DFT results

H substituting for one Co atom at a depth of 3.0 Å in Co/Si-terminated CoSi(100) (H relaxed to one side of the vacancy, including the energy of vacancy formation) was studied in r²SCAN+rVV10 on rescaled rev-vdW-DF2 geometries (remark: the same calculation in rev-vdW-DF2 missed its lab check on pure metals; the slab may have a lower magnetic state; the clean slab may be magnetic), where its ΔE_sub for H replacing Co, gas-phase ½ H2 and ferromagnetic solid Co references equals 1.58 eV. Within r²SCAN+rVV10 on rescaled rev-vdW-DF2 geometries, Pd in place of one Mo atom 2.4 Å below the Si-terminated Mo3Si(110) surface (remark: the same calculation in rev-vdW-DF2 missed its lab check on pure metals) is found to have a ΔE_sub (Pd from Pd(s), Mo to Mo(s)) of 0.98 eV and a solute segregation energy (zero at the corresponding site 4.1 Å deep, negative where this site is more stable) of -0.42 eV. In substituting for one Al atom at a depth of 2.1 Å in Al/Ru-terminated RuAl(110) was studied in r²SCAN+rVV10 on rescaled rev-vdW-DF2 geometries (remark: the same calculation in rev-vdW-DF2 missed its lab check on pure metals; the slab may have a lower magnetic state), where its E_subst for In replacing Al, with μ(In) = E(InH3, gas) − (3/2)E(H2, gas) and μ(Al) = E(solid Al) per atom equals 0.02 eV and its solute segregation energy (zero at the corresponding site 4.2 Å deep, negative where this site is more stable) equals -0.02 eV. Within r²SCAN+rVV10 on rescaled rev-vdW-DF2 geometries, a single Ni_N substitution 4.3 Å below the (100) surface of TiN (remark: the same calculation in rev-vdW-DF2 missed its lab check on pure metals) is found to have a substitution energy (Ni taken from ferromagnetic solid Ni, N returned to gaseous NH3 minus 3/2 H2) of 4.80 eV. Ir in place of one Si atom 3.1 Å below the Ni-terminated δ-Ni2Si(100) surface (axes b < a < c) was studied in RPBE on rescaled rev-vdW-DF2 geometries (remark: the same calculation in rev-vdW-DF2 missed its lab check on pure metals; the clean slab may be magnetic; a whole plane shifted sideways, so it may depend on the slab's size), where its ΔE_sub (Ir from Ir(s), Si to Si(s)) equals 2.41 eV. Sc in place of one Nb atom in the top plane of the Nb(110) surface was studied in r²SCAN+rVV10 on rescaled rev-vdW-DF2 geometries (remark: the same calculation in rev-vdW-DF2 missed its lab check on pure metals), where its ΔE_sub (Sc from Sc(s), Nb to Nb(s)) equals -0.34 eV and its solute segregation energy (zero at the corresponding site 4.6 Å deep, negative where this site is more stable) equals -1.01 eV. a single Ti-for-Si substitution in the terminating Si plane of ZrSi2(021) (axes c < a < b) was studied in RPBE on rescaled rev-vdW-DF2 geometries (remark: the same calculation in rev-vdW-DF2 missed its lab check on pure metals; magnetic, but relaxed without spin), where its ΔE_sub (Ti from Ti(s), Si to Si(s)) equals 1.54 eV and its solute segregation energy (zero at the corresponding site 5.6 Å deep, negative where this site is more stable) equals 0.46 eV. Rh in place of one Ru atom 4.2 Å below the Ru(0001) surface was studied in r²SCAN+rVV10 on rescaled rev-vdW-DF2 geometries (remark: the same calculation in rev-vdW-DF2 missed its lab check on pure metals), where its ΔE_sub (Rh from Rh(s), Ru to Ru(s)) equals -0.05 eV. one rhodium atom replacing a host atom in the outermost atomic plane of the stepped (211) face of iridium was studied in rev-vdW-DF2 (remark: this method missed its lab check on pure metals), where its ΔE_sub (Rh from Rh(s), Ir to Ir(s)) equals -0.35 eV and its solute segregation energy (zero at the corresponding site 4.6 Å deep, negative where this site is more stable) equals -0.28 eV. Within r2SCAN, Re_Ru in a-Ru50Ti50 (unweighted average over sites) (remark: not checked against measurements; a learned potential made the glass) is found to have a substitutional formation energy referenced to bulk Re and bulk Ru of 0.61 eV. Within BEEF-vdW on rescaled rev-vdW-DF2 geometries, S in place of one Ta atom 3.7 Å below the N-terminated ε-TaN(10-11) surface (remark: the same calculation in rev-vdW-DF2 missed its lab check on pure metals; metastable, as a structure with a displaced host atom lies over 1 eV lower) is found to have an incorporation energy of S in place of Ta (vs. gaseous H2S less H2 for S, crystalline Ta for the removed atom) of 7.02 eV. Within RPBE on r²SCAN geometries, Si_W in a-Ta40W35Si25 (unweighted average over sites) (remark: not checked against measurements; a learned potential made the glass; only 2 sites gave a value) is found to have a substitutional formation energy referenced to bulk Si and bulk W of -0.20 eV. Within r²SCAN+rVV10 on rescaled rev-vdW-DF2 geometries, Pd-doped ferromagnetic Ni(100) (one Ni site substituted, 5.2 Å below the surface) (remark: the same calculation in rev-vdW-DF2 missed its lab check on pure metals) is found to have a Pd_Ni defect formation energy (μ_Pd from solid Pd, μ_Ni from ferromagnetic bulk Ni) of 0.27 eV. Within r²SCAN+rVV10 on rescaled rev-vdW-DF2 geometries, I in place of one Sc atom 2.6 Å below the Sc-terminated ScSi(010) surface (axes c < a < b) (remark: the same calculation in rev-vdW-DF2 missed its lab check on pure metals) is found to have an energy to replace one scandium atom with iodine, referred to gaseous HI less half a molecule of H2 and to solid scandium of 4.22 eV. Pd in place of one Si atom 2.7 Å below the Si-terminated hexagonal MoSi2(10-11) surface was studied in BEEF-vdW on rescaled rev-vdW-DF2 geometries (remark: the same calculation in rev-vdW-DF2 missed its lab check on pure metals), where its ΔE_sub (Pd from Pd(s), Si to Si(s)) equals 1.19 eV and its solute segregation energy (zero at the corresponding site 4.5 Å deep, negative where this site is more stable) equals -0.34 eV. Ag in place of one Si atom 0.5 Å below the Si/Ti-terminated C54-TiSi2(131) surface (axes a < b < c) was studied in RPBE on rescaled rev-vdW-DF2 geometries (remark: the same calculation in rev-vdW-DF2 missed its lab check on pure metals), where its ΔE_sub (Ag from Ag(s), Si to Si(s)) equals 0.79 eV and its solute segregation energy (zero at the corresponding site 4.6 Å deep, negative where this site is more stable) equals -1.49 eV.